Calculated properties

r²SCAN+rVV10 shifted to the HSE06 gap predicts that Y3Ag3TiSe8 (#166) has a long-wavelength limit of the optical refractive index n_∞ of 2.90, a high-frequency dielectric constant of 8.39, a 589 nm refractive index of 3.33, a birefringence in the long-wavelength limit of 0.133, a refractive-index anisotropy at 589 nm of 0.138 and a threshold energy for direct absorption of 1 per micrometer of 1.55 eV.